First-principles data

decomposition of adsorbed CH₃C(CH)CH to adsorbed CH₃CCH and adsorbed CH on the W(110) surface / harmonic transition-state theory on r2SCAN+rVV10//rev-vdW-DF2 (remark: the same calculation in rev-vdW-DF2 missed its lab check on barriers) / log₁₀ of the forward rate constant kf (s⁻¹) at 200 °C: 12.4 / log₁₀ of the forward rate constant kf (s⁻¹) at 300 °C: 12.5 / log₁₀ of the forward rate constant kf (s⁻¹) at 400 °C: 12.6 / log10(k_rev/s⁻¹) at 300 °C, per site at unit coverages: -4.4
the reaction cyclo[CCHCHCHCH]* → cyclo[CCCHCHCH]* + H* on Al-terminated RuAl(100) / harmonic transition-state theory on rev-vdW-DF2 (remark: this method missed its lab check on barriers) / log₁₀ of the forward rate constant kf (s⁻¹) at 200 °C: -3.2 / log₁₀ of the forward rate constant kf (s⁻¹) at 300 °C: -0.4 / log₁₀ of the forward rate constant kf (s⁻¹) at 400 °C: 1.6 / log10(k_rev/s⁻¹) at 300 °C, per site at unit coverages: -0.9
cyclo[CH(SiH₃)CHCHCHCH]* + * → cyclo[CH(SiH₂)CHCHCHCH]* + H* on CoSi(100) (Co/Si-terminated) / harmonic transition-state theory on RPBE//rev-vdW-DF2 (remark: the barrier may be too low, as DFT didn't follow the whole path; it probably has a faster way to split) / log₁₀ of the forward rate constant kf (s⁻¹) at 200 °C: 12.0 / log₁₀ of the forward rate constant kf (s⁻¹) at 300 °C: 12.2 / log₁₀ of the forward rate constant kf (s⁻¹) at 400 °C: 12.4 / log10(k_rev/s⁻¹) at 300 °C, per site at unit coverages: 9.6 / log10 of the reactive sticking probability at 300 °C: -0.4
reaction AlH2(N(CH3)3)* → AlH(N(CH3)3)* + H* on Al-terminated θ-CuAl2(001) / harmonic transition-state theory on optB88-vdW//rev-vdW-DF2 (remark: the same calculation in rev-vdW-DF2 missed its lab check on barriers; the surface itself rearranges) / log₁₀ of the forward rate constant kf (s⁻¹) at 200 °C: 8.8 / log₁₀ of the forward rate constant kf (s⁻¹) at 300 °C: 9.6 / log₁₀ of the forward rate constant kf (s⁻¹) at 400 °C: 10.2 / log10(k_rev/s⁻¹) at 300 °C, per site at unit coverages: 11.1
the reaction (Cp)* + O* → cyclo[CCHCHCHCH]* + OH* on Mo(110) / harmonic transition-state theory on r2SCAN+rVV10//rev-vdW-DF2 (remark: the same calculation in rev-vdW-DF2 missed its lab check on barriers) / lg(kf/s⁻¹) at 200 °C, site-normalised, unit coverages: -2.2 / lg(kf/s⁻¹) at 300 °C, site-normalised, unit coverages: 0.4 / lg(kf/s⁻¹) at 400 °C, site-normalised, unit coverages: 2.3 / log10(k_rev/s⁻¹) at 300 °C, per site at unit coverages: 7.0
the reaction SiH2F2* → SiH2F* + F* on Si-terminated hexagonal MoSi2(10-11) / harmonic transition-state theory on RPBE//rev-vdW-DF2 / log₁₀ of the forward rate constant kf (s⁻¹) at 200 °C: 0.3 / log₁₀ of the forward rate constant kf (s⁻¹) at 300 °C: 2.2 / log₁₀ of the forward rate constant kf (s⁻¹) at 400 °C: 3.5 / log10 of the reactive sticking probability at 300 °C: -13.8
the reaction CH3CO* → CH2CO* + H* on Si-terminated CoSi2(111) / harmonic transition-state theory on r2SCAN+rVV10//rev-vdW-DF2 (remark: the same calculation in rev-vdW-DF2 missed its lab check on barriers) / log₁₀ of the forward rate constant kf (s⁻¹) at 200 °C: -0.4 / log₁₀ of the forward rate constant kf (s⁻¹) at 300 °C: 1.9 / log₁₀ of the forward rate constant kf (s⁻¹) at 400 °C: 3.5 / log10(k_rev/s⁻¹) at 300 °C, per site at unit coverages: 1.8
the reaction Ni(tmeda)Cl2* + SiI3* → Ni(tmeda)Cl* + SiClI3* on Ni-terminated δ-Ni2Si(100) (axes b < a < c), tmeda: tetramethylethylenediamine / harmonic transition-state theory on optB88-vdW//rev-vdW-DF2 (remark: the same calculation in rev-vdW-DF2 missed its lab check on barriers; close to its periodic image, so may depend on the cell's size; only an estimate, as no saddle converged; further bonds break past the saddle) / lg(kf/s⁻¹) at 200 °C, site-normalised, unit coverages: 5.2 / lg(kf/s⁻¹) at 300 °C, site-normalised, unit coverages: 6.7 / lg(kf/s⁻¹) at 400 °C, site-normalised, unit coverages: 7.7 / log10(k_rev/s⁻¹) at 300 °C, per site at unit coverages: 7.4
reaction CH3C(CH2)CHC(CH3)CH2O* → dmpd* + O* on Ru(0001), dmpd: 2,4-dimethylpentadienyl / harmonic transition-state theory on optB88-vdW//rev-vdW-DF2 (remark: the same calculation in rev-vdW-DF2 missed its lab check on barriers) / log₁₀ of the forward rate constant kf (s⁻¹) at 200 °C: 7.0 / log₁₀ of the forward rate constant kf (s⁻¹) at 300 °C: 8.2 / log₁₀ of the forward rate constant kf (s⁻¹) at 400 °C: 9.1 / log10(k_rev/s⁻¹) at 300 °C, per site at unit coverages: -2.2
TiI₄(ads) + AlCl₂(ads) → AlCl₂I(ads) + TiI₃(ads) on Al-terminated γ-TiAl(110) / harmonic transition-state theory on r2SCAN+rVV10//rev-vdW-DF2 (remark: the same calculation in rev-vdW-DF2 missed its lab check on barriers; the energy of spin polarization is rev-vdW-DF2's; an adsorbed state has a lower form, perhaps behind a barrier; DFT didn't follow the whole path; the slab's lower magnetic state isn't used) / lg(kf/s⁻¹) at 200 °C, site-normalised, unit coverages: 11.4 / lg(kf/s⁻¹) at 300 °C, site-normalised, unit coverages: 11.5 / lg(kf/s⁻¹) at 400 °C, site-normalised, unit coverages: 11.6
decomposition step of surface-bound cyclic CH(CH₂CH₃)CH₂CH₂CH₂CH₂ to cyclic C(CH₂CH₃)CH₂CH₂CH₂CH₂ plus adsorbed H on Ni(111) / harmonic transition-state theory on r2SCAN+rVV10//rev-vdW-DF2 (remark: the same calculation in rev-vdW-DF2 missed its lab check on barriers) / log₁₀ of the forward rate constant kf (s⁻¹) at 200 °C: 2.2 / log₁₀ of the forward rate constant kf (s⁻¹) at 300 °C: 4.0 / log₁₀ of the forward rate constant kf (s⁻¹) at 400 °C: 5.3 / log10(k_rev/s⁻¹) at 300 °C, per site at unit coverages: 8.2 / log10 of the reactive sticking probability at 300 °C: -4.9
bond scission of adsorbed IrH(PF₃)₄ that gives Ir(PF₃)₄* and H* on iridium (111) / harmonic transition-state theory on rev-vdW-DF2 (remark: this method missed its lab check on barriers; no saddle, as the path falls straight to the products; further bonds break past the saddle) / log₁₀ of the forward rate constant kf (s⁻¹) at 200 °C: 10.6 / log₁₀ of the forward rate constant kf (s⁻¹) at 300 °C: 10.8 / log₁₀ of the forward rate constant kf (s⁻¹) at 400 °C: 10.9 / log10(k_rev/s⁻¹) at 300 °C, per site at unit coverages: 3.0 / log10 of the reactive sticking probability at 300 °C: -1.7
reaction Rh(acac)(cod)* → Rh(CH3C(O)CHC(CH2)O)(cod)* + H* on Rh(111) precovered with 5.1 H per nm², 1.57 nm² cell, acac: acetylacetonate, cod: 1,5-cyclooctadiene / harmonic transition-state theory on rev-vdW-DF2 (remark: this method missed its lab check on clean surfaces' barriers; may be too fast, as any rise to the separated fragments isn't counted) / log₁₀ of the forward rate constant kf (s⁻¹) at 200 °C: 9.4 / log₁₀ of the forward rate constant kf (s⁻¹) at 300 °C: 10.0 / log₁₀ of the forward rate constant kf (s⁻¹) at 400 °C: 10.4
the reaction HfN* → Hf* + N* on Hf/N-terminated HfN(100) / harmonic transition-state theory on optB88-vdW//rev-vdW-DF2 (remark: the same calculation in rev-vdW-DF2 missed its lab check on barriers; the program warned about an electronic state) / log₁₀ of the forward rate constant kf (s⁻¹) at 200 °C: -20.5 / log₁₀ of the forward rate constant kf (s⁻¹) at 300 °C: -14.8 / log₁₀ of the forward rate constant kf (s⁻¹) at 400 °C: -10.7 / log10(k_rev/s⁻¹) at 300 °C, per site at unit coverages: 11.3
cleavage of iodine from surface-bound TaI₃, with TaI₂ and I both staying adsorbed, on Al₃Ta(110) terminated by aluminum / harmonic transition-state theory on rev-vdW-DF2 (remark: this method missed its lab check on barriers) / log₁₀ of the forward rate constant kf (s⁻¹) at 200 °C: 8.1 / log₁₀ of the forward rate constant kf (s⁻¹) at 300 °C: 8.8 / log₁₀ of the forward rate constant kf (s⁻¹) at 400 °C: 9.3 / log10(k_rev/s⁻¹) at 300 °C, per site at unit coverages: 8.8
the reaction H2* + Br* → HBr* + H* on Si-terminated TiSi(210) (axes b < c < a) / harmonic transition-state theory on optB88-vdW//rev-vdW-DF2 (remark: the same calculation in rev-vdW-DF2 missed its lab check on barriers) / lg(kf/s⁻¹) at 200 °C, site-normalised, unit coverages: -2.9 / lg(kf/s⁻¹) at 300 °C, site-normalised, unit coverages: 0.0 / lg(kf/s⁻¹) at 400 °C, site-normalised, unit coverages: 2.0 / log10(k_rev/s⁻¹) at 300 °C, per site at unit coverages: 10.4
the reaction Ti(N(CH3)2)3* → Ti(N(CH3)2)2* + N(CH3)2* on Si-terminated C49-TiSi2(021) (axes a < c < b) / harmonic transition-state theory on RPBE//rev-vdW-DF2 / log₁₀ of the forward rate constant kf (s⁻¹) at 200 °C: 11.9 / log₁₀ of the forward rate constant kf (s⁻¹) at 300 °C: 12.1 / log₁₀ of the forward rate constant kf (s⁻¹) at 400 °C: 12.2 / log10(k_rev/s⁻¹) at 300 °C, per site at unit coverages: 6.8
the reaction Ta(NH3)Cl3* → Ta(NH2)Cl3* + H* on N-terminated ε-TaN(10-11) / harmonic transition-state theory on RPBE//rev-vdW-DF2 (remark: further bonds break past the saddle) / log₁₀ of the forward rate constant kf (s⁻¹) at 200 °C: 5.9 / log₁₀ of the forward rate constant kf (s⁻¹) at 300 °C: 7.0 / log₁₀ of the forward rate constant kf (s⁻¹) at 400 °C: 7.8 / log10(k_rev/s⁻¹) at 300 °C, per site at unit coverages: -3.4
WOCl₄* + SiCl₃* -> WOCl₃* + SiCl₄* on Si-terminated tetragonal WSi₂ (112) / harmonic transition-state theory on optB88-vdW//rev-vdW-DF2 (remark: the same calculation in rev-vdW-DF2 missed its lab check on barriers; a lower path, on which other bonds change too, may exist; the barrier may be far too high, as the path may not begin at the reactant's lowest pose; further bonds break past the saddle) / lg(kf/s⁻¹) at 200 °C, site-normalised, unit coverages: -14.1 / lg(kf/s⁻¹) at 300 °C, site-normalised, unit coverages: -9.4 / lg(kf/s⁻¹) at 400 °C, site-normalised, unit coverages: -6.1
the reaction MoNCl* → MoN* + Cl* on Mo/N-terminated β-Mo2N(001) / harmonic transition-state theory on r2SCAN+rVV10//rev-vdW-DF2 (remark: the same calculation in rev-vdW-DF2 missed its lab check on barriers; the saddle has no imaginary mode on a rigid slab) / log₁₀ of the forward rate constant kf (s⁻¹) at 200 °C: 4.4 / log₁₀ of the forward rate constant kf (s⁻¹) at 300 °C: 5.8 / log₁₀ of the forward rate constant kf (s⁻¹) at 400 °C: 6.9 / log10(k_rev/s⁻¹) at 300 °C, per site at unit coverages: 11.7
surface reaction AlClI_ads → AlI_ads + Cl_ads on NiAl(110), Al/Ni termination / harmonic transition-state theory on r2SCAN+rVV10//rev-vdW-DF2 (remark: the same calculation in rev-vdW-DF2 missed its lab check on barriers) / log₁₀ of the forward rate constant kf (s⁻¹) at 200 °C: 7.3 / log₁₀ of the forward rate constant kf (s⁻¹) at 300 °C: 8.2 / log₁₀ of the forward rate constant kf (s⁻¹) at 400 °C: 8.8 / log10(k_rev/s⁻¹) at 300 °C, per site at unit coverages: 11.6
cleavage of hydrogen from surface-bound CH₃CH, with CH₃C and H both staying adsorbed, on Al₃Ti(110) terminated by aluminum / harmonic transition-state theory on optB88-vdW//rev-vdW-DF2 (remark: the same calculation in rev-vdW-DF2 missed its lab check on barriers) / log₁₀ of the forward rate constant kf (s⁻¹) at 200 °C: 8.8 / log₁₀ of the forward rate constant kf (s⁻¹) at 300 °C: 9.5 / log₁₀ of the forward rate constant kf (s⁻¹) at 400 °C: 10.1 / log10(k_rev/s⁻¹) at 300 °C, per site at unit coverages: 10.3
surface reaction HCO_ads → CH_ads + O_ads on RhAl(110), Al/Rh termination / harmonic transition-state theory on r2SCAN+rVV10//rev-vdW-DF2 (remark: the same calculation in rev-vdW-DF2 missed its lab check on barriers) / log₁₀ of the forward rate constant kf (s⁻¹) at 200 °C: 1.1 / log₁₀ of the forward rate constant kf (s⁻¹) at 300 °C: 3.1 / log₁₀ of the forward rate constant kf (s⁻¹) at 400 °C: 4.6 / log10(k_rev/s⁻¹) at 300 °C, per site at unit coverages: 0.4
CN(ads) → C(ads) + N(ads) on IrAl(110) with Al/Ir termination / harmonic transition-state theory on rev-vdW-DF2 (remark: this method missed its lab check on barriers) / log₁₀ of the forward rate constant kf (s⁻¹) at 200 °C: -13.2 / log₁₀ of the forward rate constant kf (s⁻¹) at 300 °C: -8.7 / log₁₀ of the forward rate constant kf (s⁻¹) at 400 °C: -5.6 / log10(k_rev/s⁻¹) at 300 °C, per site at unit coverages: 1.7
the reaction CH3CHCH2* → CH3CHCH* + H* on N/Ti-terminated TiN(100) / harmonic transition-state theory on rev-vdW-DF2 (remark: this method missed its lab check on barriers) / log₁₀ of the forward rate constant kf (s⁻¹) at 200 °C: -1.3 / log₁₀ of the forward rate constant kf (s⁻¹) at 300 °C: 1.1 / log₁₀ of the forward rate constant kf (s⁻¹) at 400 °C: 2.9 / log10(k_rev/s⁻¹) at 300 °C, per site at unit coverages: 9.4 / log10 of the reactive sticking probability at 300 °C: -11.0
elementary step SiH₃N(CH₃)₂* → SiH₂N(CH₃)₂* + H* on the Si-terminated (011) surface of IrSi (axes b < a < c) / harmonic transition-state theory on optB88-vdW//rev-vdW-DF2 (remark: the same calculation in rev-vdW-DF2 missed its lab check on barriers; a pose with a barely broken bond is lower; it probably has a faster way to split; the saddle is mainly another motion than the bond's breaking) / log₁₀ of the forward rate constant kf (s⁻¹) at 200 °C: 11.1 / log₁₀ of the forward rate constant kf (s⁻¹) at 300 °C: 11.3 / log₁₀ of the forward rate constant kf (s⁻¹) at 400 °C: 11.3
elementary step CH₃O* → HCHO* + H* on the Si-terminated (011) surface of PtSi (axes b < a < c) / harmonic transition-state theory on RPBE//rev-vdW-DF2 / log₁₀ of the forward rate constant kf (s⁻¹) at 200 °C: -1.7 / log₁₀ of the forward rate constant kf (s⁻¹) at 300 °C: 0.7 / log₁₀ of the forward rate constant kf (s⁻¹) at 400 °C: 2.4 / log10(k_rev/s⁻¹) at 300 °C, per site at unit coverages: 2.6
bond scission of adsorbed CH₃CHOH that gives CH₃CHO* and H* on copper (111) / harmonic transition-state theory on RPBE//rev-vdW-DF2 / log₁₀ of the forward rate constant kf (s⁻¹) at 200 °C: 12.6 / log₁₀ of the forward rate constant kf (s⁻¹) at 300 °C: 13.0 / log₁₀ of the forward rate constant kf (s⁻¹) at 400 °C: 13.1 / log10(k_rev/s⁻¹) at 300 °C, per site at unit coverages: 5.6
the reaction Sc(cyclo[CCHCHCHCH])(Me-amd)(Cp)* → Sc(Me-amd)(Cp)* + cyclo[CCHCHCHCH]* on Al/Sc-terminated Al3Sc(111), Me-amd: N,N'-dimethylacetamidinate / harmonic transition-state theory on r2SCAN+rVV10//rev-vdW-DF2 (remark: the same calculation in rev-vdW-DF2 missed its lab check on barriers) / log₁₀ of the forward rate constant kf (s⁻¹) at 200 °C: 6.8 / log₁₀ of the forward rate constant kf (s⁻¹) at 300 °C: 7.7 / log₁₀ of the forward rate constant kf (s⁻¹) at 400 °C: 8.4 / log10(k_rev/s⁻¹) at 300 °C, per site at unit coverages: 7.9
the reaction H2* + F* → HF* + H* on Si/Ti-terminated Ti5Si3(0001) / harmonic transition-state theory on r2SCAN+rVV10//rev-vdW-DF2 (remark: the same calculation in rev-vdW-DF2 missed its lab check on barriers; run without spin, with rev-vdW-DF2's change with spin added; the program warned about an electronic state; a much lower path may exist) / lg(kf/s⁻¹) at 200 °C, site-normalised, unit coverages: -18.4 / lg(kf/s⁻¹) at 300 °C, site-normalised, unit coverages: -13.0 / lg(kf/s⁻¹) at 400 °C, site-normalised, unit coverages: -9.3 / log10(k_rev/s⁻¹) at 300 °C, per site at unit coverages: -3.3